Relaxed structures from a DFT study of an O vacancy near the interface of Al2O3 on In-terminated InAs(001)

They can include metastable forms and reference structures, such as a clean host or a free molecule. Learned potentials proposed many of the starting structures, and made any amorphous part.

A periodic cell (Al62As40H2In48O103), relaxed in r2SCAN:
255
Lattice="12.2171 0 0 0 12.2171 0 -0.1269 -0.2775 28.9809" pbc="T T T"
In 3.3 5.41 0.003
In 11.711 9.169 0.192
In 2.669 0.153 0.339
In 8.91 6.224 0.474
In 6.181 2.929 0.58
In 6.263 8.791 0.555
In 8.977 12.126 0.624
As 1.357 4.215 1.418
As 4.401 7.325 1.631
As 1.325 10.551 1.677
As 10.708 1.376 1.927
As 4.387 1.495 1.852
As 10.592 7.558 1.943
As 7.552 4.596 2.035
As 7.377 10.643 2.013
In 0.04 5.908 3.131
In 2.91 8.989 3.14
In 2.835 3.045 3.307
In 9.159 3.003 3.368
In 5.893 6.035 3.434
In 9.041 9.084 3.415
In 0 12.053 3.412
In 5.853 12.176 3.47
As 10.711 4.52 4.839
As 1.46 7.469 4.771
As 4.375 10.496 4.835
As 1.46 1.436 4.9
As 7.548 1.456 4.851
As 4.395 4.468 4.916
As 7.489 7.555 4.9
As 10.604 10.584 4.918
In 9.081 6.002 6.338
In 12.124 2.942 6.409
In 6.001 2.951 6.394
In 2.931 6.03 6.444
In 12.133 8.974 6.352
In 5.985 9.081 6.416
In 2.952 12.083 6.401
In 9.044 12.122 6.408
As 4.503 1.384 7.922
As 10.575 1.433 7.929
As 7.552 4.485 7.892
As 10.591 7.485 7.92
As 1.415 10.546 7.892
As 1.418 4.459 7.956
As 4.515 7.522 7.955
As 7.521 10.598 7.952
In 2.965 2.913 9.442
In 9.059 9.025 9.44
In 3.008 9.101 9.428
In 12.102 12.079 9.411
In 6.025 -0.086 9.517
In 9.046 2.962 9.454
In 12.063 5.929 9.487
In 6.039 5.969 9.483
As 1.486 7.487 10.837
As 10.598 10.563 10.948
As 1.407 1.389 10.963
As 7.548 1.474 11.034
As 4.524 4.38 10.986
As 7.572 7.49 11.014
As 4.475 10.622 11.031
As 10.556 4.399 11.079
In 0.02 9.024 12.345
In 2.946 5.952 12.39
In 9.099 -0.097 12.481
In 6.015 9.03 12.504
In 2.955 -0.024 12.561
In 12.094 2.818 12.576
In 9.094 6.002 12.621
In 6.012 2.925 12.656
As 4.374 7.509 13.904
As 10.839 7.512 13.896
As 7.493 10.675 13.943
As 1.445 4.426 13.979
As 1.41 10.58 13.973
As 10.65 1.238 14.203
As 4.462 1.394 14.229
As 7.465 4.543 14.212
In 9.219 9.167 15.153
In 8.79 2.619 15.414
In 0.004 5.943 15.53
In 2.935 9.141 15.526
In 3.183 3.284 15.552
In 5.708 6.011 15.634
H 8.236 7.737 15.637
In 12.012 11.677 15.734
In 5.898 11.888 15.738
O 7.217 1.342 16.032
O 4.744 10.084 16.12
O 11.009 9.897 16.259
O 4.01 5.006 16.529
O 10.852 5.112 16.721
O 6.396 7.538 16.924
O 1.391 6.685 16.999
O 3.785 7.691 17.133
O 1.194 0.06 17.232
Al 5.171 8.758 17.215
O 8.326 9.817 17.284
O 2.407 2.59 17.37
O 8.965 2.671 17.462
O 1.749 9.609 17.481
Al 3.039 6.093 17.615
O 9.745 7.715 17.591
Al 7.96 8.081 17.583
Al 7.278 1.349 17.8
O 11.483 1.778 17.831
Al 9.792 5.941 17.754
Al 10.74 9.185 17.846
O 8.148 5.325 17.881
O 6.028 0.068 17.956
Al 0.95 1.661 17.968
Al 1.337 8.053 18.131
Al 1.869 11.127 18.387
O 8.68 0.459 18.471
Al 8.235 3.764 18.623
O 5.735 9.616 18.6
Al 8.688 10.952 18.56
Al 10.006 1.745 18.75
O 6.746 2.774 18.767
O 10.453 10.656 18.801
O 11.998 8.428 18.901
O 3.443 11.461 18.906
Al 2.964 3.109 18.989
O 2.628 4.845 18.981
Al 5.118 11.22 19.007
O 2.448 7.328 19.299
O 7.577 7.72 19.308
O 5.514 5.11 19.453
O 10.066 5.885 19.493
O 1.624 2.107 19.636
O 9.229 3.03 19.915
Al 6.403 6.493 19.865
O 0.805 11.525 19.879
O 8.058 10.24 19.999
O 4.264 2.6 20.101
Al 5.809 3.528 20.07
Al 6.587 9.154 20.203
Al 11.213 11.497 20.157
O 10.628 0.918 20.336
O 0.256 6.146 20.343
O 5.289 7.804 20.346
O 11.581 3.36 20.529
Al 11.156 5.003 20.544
Al 1.965 5.67 20.451
Al 11.639 7.784 20.546
Al 3.582 7.893 20.537
O 5.557 10.754 20.767
Al 9.095 6.584 20.859
O 9.903 8.137 20.972
Al 0.879 2.792 21.089
O 7.487 6.028 21.208
O 2.996 9.403 21.219
Al 1.561 -0.059 21.417
Al 10.109 2.354 21.423
O 3.12 6.503 21.509
Al 8.954 9.712 21.462
O 10.63 10.522 21.516
O 3.322 0.063 21.608
Al 4.28 1.597 21.647
O 6.706 3.537 21.599
O 1.757 4.228 21.625
O 5.979 1.029 21.713
O 10.139 5.491 21.882
O 0.304 8.27 21.928
O 7.361 8.788 21.931
Al 4.111 10.63 21.929
O 0.853 1.388 22.143
Al 6.67 11.695 22.325
O 8.801 1.614 22.423
Al 1.659 9.322 22.462
O 0.863 10.926 22.451
O 8.339 11.089 22.477
Al 7.114 2.139 22.648
Al 7.089 5.116 22.685
O 3.861 2.635 22.943
O 10.999 2.964 22.982
O 5.289 5.125 23.01
Al 4.06 6.392 22.974
Al 11.438 10.764 23.086
O 4.834 7.913 23.19
O 5.394 10.886 23.18
Al 1.554 4.617 23.415
O 0.157 5.624 23.436
Al 6.548 8.167 23.386
O 8.457 4.314 23.509
Al 9.014 0.129 23.607
O 10.877 0.19 23.557
Al 10.467 4.948 23.597
O 3.044 10.411 23.582
Al 12.097 1.69 23.688
Al 0.016 7.446 23.787
O 1.777 8.246 23.81
O 7.199 0.512 23.87
Al 4.811 3.673 23.925
O 7.231 6.6 23.901
O 2.903 5.612 24.098
O 11.485 9.367 24.144
O 6.368 2.797 24.22
O 1.123 3.161 24.306
O 10.461 6.726 24.272
Al 4.303 11.304 24.445
O 6.589 9.033 25.011
Al 2.65 9.205 25.026
O 4.582 0.655 25.114
Al 8.33 3.617 25.114
O 9.005 11.274 25.172
O 0.658 0.919 25.251
O 10.06 4.165 25.349
Al 6.527 1.207 25.396
O 4.474 4.378 25.559
Al 7.215 6.347 25.668
O 0.347 7.565 25.667
Al 3.612 6.006 25.778
O 3.477 7.825 25.799
O 4.242 10.164 25.773
Al 7.612 10.321 25.752
O 8.192 2.013 25.916
Al 1.349 2.473 25.905
Al 11.984 9.289 25.858
O 1.455 10.187 25.948
Al 10.39 6.891 25.999
O 7.225 4.603 26.148
Al 5.138 8.444 26.108
O 5.586 6.721 26.277
O 6.533 11.657 26.344
O 8.632 7.088 26.388
Al 0.71 11.79 26.413
O 11.451 10.893 26.48
Al 4.13 1.34 26.687
O 5.695 2.17 26.816
O 2.787 2.324 26.793
Al 5.66 3.963 26.769
Al 10.924 4.071 26.866
O 10.6 8.471 26.86
Al 9.783 11.03 26.855
O 0.186 3.136 27.028
O 11.421 5.755 27.036
O 2.373 5.712 27.07
Al 0.804 6.646 27.118
Al 5.13 10.925 27.136
Al 8.834 8.647 27.49
Al 8.786 1.824 27.584
O 9.639 0.315 27.709
O 5.485 9.307 27.705
O 4.061 -0.089 27.784
O 0.964 0.371 27.999
O 10.048 2.99 27.964
H 9.104 5.128 28.003
O 5.045 4.242 28.4
O 0.864 7.728 28.44
O 9.767 10.048 28.549
In 11.906 2.02 28.793
O 7.935 7.807 28.816
O 7.636 1.488 28.877

A periodic cell (Al62As40H2In48O103, charge +1, net moment 1 μB), relaxed in r2SCAN:
255
Lattice="12.2171 0 0 0 12.2171 0 -0.1269 -0.2775 28.9809" pbc="T T T"
In 3.245 5.539 0.025
In 2.697 0.2 0.335
In 8.914 6.144 0.535
In -0.003 8.725 0.537
In 6.305 8.764 0.469
In 6.08 3.095 0.676
In 8.688 0.31 0.766
As 1.389 4.205 1.437
As 4.467 7.353 1.65
As 1.443 10.572 1.735
As 4.411 1.481 1.88
As 10.698 1.47 1.927
As 7.431 10.623 1.943
As 10.568 7.464 2.047
As 7.562 4.615 2.152
In 0.084 5.827 3.223
In 3.024 8.996 3.234
In 2.848 3.017 3.338
In 12.163 12.057 3.4
In 9.186 3.035 3.488
In 5.902 6.081 3.511
In 9.071 9.135 3.455
In 5.911 12.151 3.471
As 1.497 7.469 4.785
As 1.446 1.413 4.895
As 7.564 1.445 4.879
As 4.4 4.466 4.932
As 10.735 4.531 4.945
As 7.523 7.597 4.933
As 4.443 10.525 4.893
As 10.632 10.592 4.958
In 6.007 2.95 6.417
In 9.091 6.034 6.403
In 12.176 8.967 6.386
In 2.966 12.105 6.426
In 12.158 2.919 6.468
In 2.95 6.027 6.478
In 6.029 9.098 6.483
In 9.06 12.13 6.454
As 7.562 4.483 7.91
As 1.444 10.554 7.91
As 4.518 1.393 7.952
As 10.596 1.425 7.969
As 1.445 4.461 7.989
As 4.541 7.522 7.974
As 10.619 7.506 7.959
As 7.556 10.611 8.006
In 3.036 9.105 9.442
In 12.126 12.072 9.443
In 2.994 2.926 9.48
In 9.064 2.968 9.476
In 12.088 5.936 9.515
In 6.056 5.967 9.504
In 9.092 9.038 9.489
In 6.044 -0.076 9.551
As 1.508 7.508 10.857
As 1.425 1.396 10.974
As 4.54 4.405 11.02
As 7.59 7.487 11.028
As 10.633 10.565 10.994
As 7.579 1.475 11.063
As 10.578 4.403 11.091
As 4.497 10.618 11.052
In 2.956 5.979 12.415
In 0.067 9.045 12.388
In 9.133 -0.093 12.515
In 6.014 9.001 12.515
In 2.957 -0.036 12.558
In 12.111 2.818 12.585
In 9.124 6.012 12.623
In 6.049 2.949 12.653
As 10.891 7.495 13.909
As 7.536 10.618 13.942
As 1.437 4.453 13.981
As 4.377 7.514 13.96
As 1.419 10.619 14.031
As 10.722 1.216 14.231
As 4.459 1.424 14.182
As 7.518 4.542 14.211
In 9.32 9.173 15.161
In 8.862 2.618 15.38
In 3.172 3.286 15.515
In 0.038 5.958 15.586
In 5.76 5.973 15.619
In 2.928 9.162 15.564
In 5.907 11.918 15.596
H 8.389 7.699 15.697
O 7.284 1.337 15.938
In 12.072 11.699 15.869
O 4.705 10.138 16.193
O 11.122 9.866 16.306
O 4.025 4.991 16.497
O 6.446 7.563 16.824
O 10.998 5.095 16.875
O 1.438 6.747 17.035
Al 5.216 8.747 17.177
O 8.456 9.793 17.238
O 1.409 0.054 17.314
O 2.331 2.666 17.338
O 3.832 7.687 17.253
O 9.01 2.642 17.45
Al 8.025 8.049 17.513
Al 3.085 6.087 17.567
O 1.822 9.631 17.566
Al 7.256 1.381 17.697
O 9.821 7.692 17.669
O 5.894 0.199 17.785
O 11.464 1.527 17.821
O 8.2 5.305 17.803
Al 9.846 5.924 17.808
Al 0.948 1.638 17.95
Al 10.78 9.182 17.892
Al 1.363 8.084 18.204
O 8.59 0.435 18.45
O 5.886 9.641 18.499
Al 8.76 10.938 18.513
Al 1.953 11.105 18.515
O 6.707 2.84 18.618
Al 8.257 3.759 18.581
Al 9.964 1.671 18.743
O 10.517 10.705 18.792
Al 5.24 11.223 18.827
Al 2.874 3.194 18.954
O 2.59 4.935 18.963
O 12.033 8.489 19.003
O 7.562 7.718 19.232
O 5.44 5.234 19.293
O 3.546 11.177 19.281
O 2.374 7.426 19.467
O 1.568 2.146 19.591
O 9.981 5.799 19.563
Al 6.356 6.565 19.814
O 9.137 2.943 19.918
Al 5.716 3.625 19.855
O 8.184 10.15 19.919
O 0.826 11.553 19.918
O 4.201 2.684 20.038
Al 6.671 9.177 20.122
Al 11.227 11.492 20.197
O 5.278 7.919 20.34
O 10.579 0.894 20.367
Al 1.95 5.771 20.449
O 11.497 3.374 20.497
O 0.206 6.208 20.452
Al 11.134 5.031 20.605
Al 3.573 7.965 20.644
O 5.774 10.946 20.572
Al 11.7 7.886 20.676
Al 9.089 6.575 20.914
Al 0.807 2.812 21.02
O 9.935 8.105 21.047
O 7.44 6.082 21.161
Al 4.1 10.908 21.266
Al 10.038 2.339 21.419
O 6.549 3.66 21.387
O 3.025 9.475 21.385
Al 8.963 9.716 21.445
Al 1.5 -0.002 21.467
O 1.711 4.235 21.532
O 3.24 0.26 21.55
O 3.155 6.509 21.552
O 10.646 10.483 21.554
Al 4.24 1.778 21.668
O 5.926 1.158 21.829
O 7.374 8.799 21.883
O 10.088 5.437 21.98
O 0.781 1.446 22.114
O 0.362 8.309 22.103
O 8.272 11.148 22.318
Al 6.541 11.727 22.299
O 8.67 1.599 22.445
Al 7.1 2.445 22.533
O 0.831 10.964 22.463
Al 7.004 5.169 22.604
Al 1.75 9.416 22.72
O 5.041 10.927 22.845
O 3.657 2.824 22.928
O 10.942 2.98 22.967
Al 4.069 6.384 23.019
O 5.283 5.116 23.052
Al 11.44 10.771 23.145
Al 1.655 4.451 23.342
O 4.891 7.85 23.326
O 10.848 0.235 23.448
O 8.055 3.968 23.356
Al 6.602 8.176 23.357
Al 8.97 0.13 23.466
O 0.287 5.543 23.457
Al 10.752 4.957 23.593
Al 12.042 1.673 23.662
O 7.351 6.584 23.821
Al 0.139 7.41 23.821
O 2.683 10.418 23.95
O 7.052 0.03 24.043
Al 4.752 3.679 23.956
O 1.816 8.156 23.988
O 6.149 2.57 24.125
O 2.894 5.529 24.069
O 1.053 3.069 24.276
O 10.645 6.74 24.273
O 11.538 9.475 24.334
Al 4.158 11.214 24.305
O 6.687 9.192 24.86
Al 8.322 3.542 25.023
O 9.114 11.377 24.993
O 4.479 0.535 25.072
O 10.011 4.188 25.188
O 0.58 0.817 25.278
Al 6.372 1.156 25.313
Al 2.627 9.15 25.268
Al 7.484 10.708 25.366
O 4.53 4.476 25.571
Al 7.35 6.29 25.585
Al 3.455 5.918 25.741
O 4.332 10.089 25.708
O 8.135 1.945 25.792
O 0.287 7.526 25.848
Al 1.291 2.381 25.878
O 3.566 7.713 25.922
Al 10.598 6.903 26.013
O 7.255 4.542 26.06
Al 5.256 8.449 26.057
Al 11.956 9.291 26.064
O 8.811 7.008 26.252
O 1.41 10.065 26.309
O 5.948 6.889 26.356
O 6.511 11.774 26.436
Al 0.668 11.755 26.536
Al 4.073 1.29 26.625
Al 9.684 11.195 26.632
O 5.61 2.174 26.715
O 2.756 2.309 26.711
Al 10.847 3.984 26.749
O 11.366 10.889 26.698
Al 5.678 3.958 26.77
O 8.439 9.955 26.878
O 0.116 3.083 26.955
O 2.295 5.48 26.977
O 11.398 5.627 27.025
Al 5.13 10.925 27.1
Al 0.798 6.407 27.167
O 10.663 8.405 27.19
Al 8.849 8.36 27.394
Al 8.66 1.807 27.492
O 3.999 -0.128 27.734
O 5.527 9.33 27.681
O 9.395 0.229 27.776
O 9.955 2.929 27.817
H 9.06 5.125 28.014
O 0.952 0.419 28.056
O 5.06 4.301 28.385
O 1.141 7.143 28.677
O 7.518 1.68 28.836
In 11.949 2.112 28.826
O 8.036 7.777 28.822

A periodic cell (Al62As40H2In48O103, charge +2), relaxed in HSE06:
255
Lattice="12.2171 0 0 0 12.2171 0 -0.1269 -0.2775 28.9809" pbc="T T T"
In 3.231 5.574 0.018
In 2.7 0.193 0.301
In 6.287 8.802 0.438
In 8.929 6.171 0.517
In 6.083 3.102 0.669
In 0.149 8.672 0.707
In 8.7 0.323 0.762
As 1.401 4.229 1.466
As 4.485 7.367 1.658
As 1.508 10.6 1.805
As 4.404 1.486 1.867
As 10.712 1.474 1.932
As 7.44 10.63 1.932
As 7.58 4.631 2.13
As 10.566 7.474 2.066
In 0.08 5.827 3.248
In 2.867 3.029 3.342
In 3.07 8.993 3.28
In 12.173 12.077 3.425
In 9.189 3.044 3.474
In 5.926 6.084 3.503
In 9.076 9.156 3.467
In 5.913 12.159 3.452
As 1.505 7.472 4.794
As 1.466 1.428 4.902
As 7.569 1.45 4.865
As 4.423 4.477 4.928
As 10.736 4.523 4.948
As 7.537 7.601 4.931
As 4.476 10.538 4.908
As 10.64 10.606 4.964
In 6.024 2.959 6.414
In 9.104 6.043 6.405
In 12.186 8.98 6.39
In 2.978 12.111 6.431
In 12.172 2.924 6.474
In 2.967 6.027 6.479
In 6.052 9.098 6.493
In 9.065 12.145 6.454
As 4.533 1.402 7.945
As 7.577 4.489 7.907
As 1.456 10.562 7.909
As 10.603 1.434 7.967
As 1.457 4.467 7.986
As 4.549 7.53 7.971
As 10.633 7.513 7.954
As 7.571 10.62 8.005
In 3.045 9.11 9.445
In 12.136 12.081 9.443
In 6.052 -0.069 9.55
In 3.004 2.93 9.479
In 9.075 2.977 9.483
In 12.1 5.942 9.514
In 6.068 5.975 9.5
In 9.106 9.045 9.49
As 1.517 7.511 10.852
As 1.435 1.403 10.973
As 4.549 4.413 11.008
As 7.603 7.493 11.02
As 4.505 10.628 11.046
As 10.646 10.572 10.986
As 7.586 1.481 11.056
As 10.591 4.413 11.09
In 2.963 5.98 12.412
In 0.068 9.038 12.383
In 9.141 -0.088 12.51
In 6.03 9.012 12.507
In 2.967 -0.026 12.562
In 12.122 2.828 12.59
In 6.051 2.955 12.648
In 9.129 6.017 12.628
As 4.382 7.529 13.937
As 10.89 7.506 13.909
As 7.544 10.631 13.932
As 1.445 4.463 13.982
As 1.434 10.608 14.016
As 10.724 1.225 14.223
As 4.461 1.442 14.182
As 7.517 4.543 14.204
In 9.317 9.186 15.165
In 8.859 2.617 15.391
In 3.161 3.293 15.538
In 0.039 5.967 15.588
In 5.743 5.987 15.6
In 2.947 9.172 15.564
In 5.917 11.932 15.593
H 8.394 7.714 15.681
In 12.091 11.694 15.844
O 7.288 1.342 15.941
O 4.727 10.138 16.165
O 11.108 9.894 16.302
O 4.019 5.008 16.489
O 6.457 7.564 16.795
O 10.991 5.124 16.862
O 1.439 6.754 17.027
O 3.834 7.698 17.212
Al 5.227 8.746 17.154
O 8.46 9.799 17.24
O 1.384 0.06 17.306
O 2.336 2.658 17.356
O 9.008 2.634 17.451
Al 8.023 8.061 17.516
Al 3.082 6.102 17.575
O 1.822 9.634 17.557
Al 7.272 1.378 17.702
O 9.813 7.699 17.665
O 5.914 0.183 17.772
O 11.468 1.56 17.837
O 8.217 5.298 17.829
Al 9.851 5.933 17.822
Al 10.773 9.19 17.884
Al 0.945 1.642 17.979
Al 1.363 8.087 18.198
O 8.602 0.434 18.454
O 5.869 9.63 18.492
Al 8.762 10.94 18.519
Al 1.946 11.111 18.504
O 6.723 2.831 18.629
Al 8.27 3.75 18.59
Al 9.972 1.673 18.757
O 10.515 10.702 18.798
Al 5.238 11.218 18.813
Al 2.878 3.198 18.966
O 2.596 4.937 18.971
O 12.031 8.486 18.989
O 7.544 7.723 19.22
O 5.456 5.228 19.297
O 3.543 11.187 19.255
O 2.4 7.417 19.437
O 1.571 2.168 19.618
O 10.007 5.812 19.576
Al 6.365 6.56 19.816
O 9.162 2.947 19.921
Al 5.729 3.621 19.857
O 8.169 10.15 19.913
O 0.824 11.576 19.9
O 4.215 2.68 20.025
Al 6.661 9.172 20.113
Al 11.227 11.494 20.198
O 10.587 0.897 20.375
O 5.282 7.909 20.352
O 11.513 3.378 20.538
Al 1.959 5.772 20.461
O 0.22 6.213 20.452
Al 11.152 5.034 20.62
Al 3.575 7.968 20.631
O 5.762 10.941 20.556
Al 11.687 7.882 20.661
Al 9.104 6.565 20.931
O 9.925 8.106 21.042
Al 0.829 2.835 21.065
O 7.453 6.073 21.154
Al 4.089 10.913 21.243
Al 10.058 2.339 21.432
O 6.552 3.652 21.395
O 3.02 9.478 21.362
Al 8.952 9.715 21.435
Al 1.495 0.02 21.452
O 3.237 0.263 21.525
O 10.624 10.49 21.547
Al 4.255 1.768 21.647
O 1.716 4.266 21.58
O 3.16 6.528 21.554
O 5.939 1.151 21.818
O 7.365 8.799 21.876
O 10.102 5.437 21.99
O 0.79 1.457 22.141
O 0.335 8.327 22.084
O 8.258 11.143 22.315
Al 6.533 11.72 22.29
O 0.811 10.974 22.421
O 8.679 1.597 22.454
Al 7.105 2.433 22.539
Al 6.994 5.148 22.586
Al 1.729 9.431 22.685
O 5.023 10.934 22.825
O 3.679 2.8 22.904
O 10.947 2.983 22.998
Al 4.068 6.388 23.025
O 5.278 5.11 23.058
Al 11.432 10.773 23.125
Al 6.599 8.161 23.337
O 8.045 3.967 23.368
Al 1.661 4.507 23.4
O 4.884 7.851 23.384
Al 8.97 0.117 23.457
O 10.845 0.231 23.454
O 0.278 5.571 23.501
Al 10.752 4.967 23.61
Al 12.04 1.679 23.681
O 7.334 6.571 23.794
Al 0.113 7.45 23.831
Al 4.752 3.652 23.941
O 2.645 10.455 23.927
O 7.037 0.007 24.043
O 1.786 8.192 23.953
O 6.158 2.551 24.131
O 2.926 5.574 24.115
O 1.079 3.091 24.308
O 10.616 6.754 24.275
O 11.522 9.481 24.314
Al 4.128 11.236 24.271
O 6.683 9.15 24.864
Al 8.302 3.543 25.034
O 9.094 11.361 24.986
O 4.465 0.54 25.062
O 9.993 4.2 25.208
Al 2.549 9.19 25.244
O 0.528 0.851 25.317
Al 6.36 1.135 25.311
Al 7.459 10.697 25.343
Al 7.235 6.25 25.54
O 4.479 4.357 25.566
O 4.323 10.112 25.656
O 8.125 1.948 25.808
Al 3.648 5.991 25.773
O 0.296 7.566 25.836
Al 1.295 2.39 25.904
O 3.463 7.803 25.936
Al 5.169 8.45 25.926
Al 10.528 6.886 26.005
Al 11.905 9.295 26.048
O 7.206 4.525 26.073
O 5.651 6.742 26.112
O 8.687 6.974 26.239
O 1.359 10.109 26.296
O 6.494 11.754 26.424
Al 4.069 1.238 26.633
Al 9.641 11.185 26.631
Al 0.609 11.769 26.554
O 5.604 2.117 26.747
O 11.32 10.882 26.716
O 2.718 2.2 26.792
Al 5.635 3.889 26.762
Al 10.861 3.998 26.75
O 8.389 9.96 26.88
O 0.143 3.117 26.997
O 2.403 5.557 26.994
O 11.431 5.643 26.98
Al 0.845 6.441 27.11
O 10.576 8.386 27.085
Al 5.127 10.874 27.062
Al 8.792 8.351 27.345
Al 8.662 1.812 27.495
O 5.525 9.255 27.598
O 4.005 -0.191 27.738
O 9.367 0.221 27.78
O 9.982 2.914 27.81
H 9.173 5.139 28.024
O 0.898 0.396 28.107
O 5.041 4.281 28.382
O 1.145 7.123 28.664
In 11.935 2.127 28.827
O 7.989 7.756 28.786
O 7.543 1.705 28.863
